Computed values

When a (100)-oriented film of ScZr2Co (thickness t ≈ 9 Å (ordered-cell indices)) is calculated with r2SCAN, the vacuum work function is 3.51 eV.
We ran SOGGA on the (001) surface of Pt4In (Imma) (13.9 Å film) and found that its near-Fermi-level density of states (DOS, window half-width ≈ 0.2 eV) is 0.831 states/eV per atom.
We ran r2SCAN on a CoNiCu3(11-20) slab (R3m) (thickness t = 6.2 Å) and found that its surface energy γ is 2.12 J m⁻².
When a neutral In vacancy (site 1 of 2) in In2GaAl3N6 (R3) (48-atom cell, from the pure elements) is calculated with PBEsol, the E_form is 6.02 eV.
When the (100) surface of D022 MoNi3 (I4/mmm) (7.1 Å film) is calculated with EAM (force field), the surface energy γ is 1.83 J m⁻².
When a CuMnBiSe3(010) slab (P2_1/m) (thickness t = 3.9 Å) is calculated with r2SCAN (remark: not the ground state), the IP is 5.17 eV.
When VCr3Fe5 (Imm2) is calculated with r2SCAN (remark: doubtful), the density is 7.532 g/cc, the ⟨dNN⟩ is 2.464 Å, the a-axis length is 2.896 Å, the unit-cell edge length b is 8.634 Å, the unit cell dimension c is 8.573 Å and the Cr–neighbour distance averaged over the 8 closest atoms is 2.484 Å.
When neutral V_C (next to 3 Mo and 3 W) in ordered W0.75Mo0.25C (P-6m2) (32-site supercell) is calculated with r2SCAN, the near-Fermi-level density of states (DOS, window half-width ≈ 0.4 eV) is 0.218 states/eV per atom.
We ran vdW-DF-cx+SOC on a CsCeS2(11-20) slab (R-3m) (thickness t = 4.2 Å) and found that its IP is 2.47 eV.
We ran r2SCAN on a NiAs-type AlP(10-10) slab (P6_3/mmc) (thickness t = 12.4 Å) and found that its surface energy γ is 1.18 J m⁻².
We ran GAM on an Al3B2As5(100) slab (Imm2) (thickness t = 3.7 Å) and found that its surface energy γ is 0.41 J m⁻².
When Fe_Sn in NiAs-type SnCu (on 1 of 16 sublattice sites) is calculated with PBEsol, the near-Fermi-level density of states (DOS, window half-width ≈ 0.4 eV) is 0.396 states/eV per atom, the spin polarisation of the electronic states near the Fermi level is -20.17 %, the total spin moment ms of the cell is 3.241 Bohr magnetons and the largest local spin magnetic moment μ_spin is 3.103 Bohr magnetons.
When a (110)-oriented film of Hf2MnRh (roughly 9 Å in thickness, outermost Mn sites occupied by Fe) is calculated with r2SCAN, the magnetic moment is 0.16 Bohr magnetons per atom.
When Pt3Ag5 (P4/mmm) is calculated with r2SCAN, the near-Fermi-level density of states (DOS, window half-width ≈ 0.2 eV) is 0.704 states/eV per atom.
When VPt3Zn2 (P4/mmm) is calculated with PBEsol, the bulk modulus B is 218 GPa.
We ran rVV10 on MnCoTe2 (P-4m2) (remark: doubtful) and found that its lowest zone-center optical phonon frequency (negative if imaginary) is 57.70 cm-1.
When neutral H_i in TiTaMo2 (P4mm) (32-site supercell) is calculated with r2SCAN, the near-Fermi-level density of states (DOS, window half-width ≈ 0.4 eV) is 0.909 states/eV per atom.
When W_Mn in Heusler Co2MnGa (on 1 of 8 sublattice sites) is calculated with LDA, the near-Fermi-level density of states (DOS, window half-width ≈ 0.4 eV) is 0.628 states/eV per atom, the spin polarisation of the electronic states near the Fermi level is 54.99 %, the total spin moment ms of the cell is 31.09 Bohr magnetons and the largest local spin magnetic moment μ_spin is 2.688 Bohr magnetons.
When the (110) surface of Mg3HfNi4 (P4/mmm) (4.3 Å film) is calculated with r2SCAN, the ⟨dNN⟩ is 2.487 Å, the geometric slab thickness excluding atomic radii is 3.136 Å and the separation of the closest pair of atoms is 2.451 Å.
When Fe_Ge (6-fold site) in monoclinic CaGe2O5 (on 1 of 8 sublattice sites) is calculated with LDA, the total spin moment ms of the cell is 4 Bohr magnetons and the largest local spin magnetic moment μ_spin is 3.037 Bohr magnetons.
We ran LDA on a ZnO(11-20) slab (R3m) (thickness t = 6.4 Å) (remark: doubtful: it includes the strain energy of another functional's geometry) and found that its surface energy γ is 1.44 J m⁻².
We ran HSE06+D3(BJ) on I_Te in Sn3S3Se2Te (P1) (on 1 of 4 sublattice sites) and found that its theoretical widest band gap in the vicinity of the Fermi level is 0.707 eV and its theoretical E_gap (HOMO-LUMO) is 0.000 eV.
When neutral Te_i in ordered MoS0.25Se1.5Te0.25 (P3m1) (48-atom simulation cell, with respect to the elemental phases) is calculated with rVV10 (remark: doubtful: the cells may differ in a second way, such as a distortion that only some of them made, so their differences needn't come from the stated change), the E_form is 2.92 eV.
When the (10-10) surface of Ti6AuAs2 (P-62m) (18.2 Å film) is calculated with r2SCAN, the near-Fermi-level density of states (DOS, window half-width ≈ 0.2 eV) is 0.968 states/eV per atom.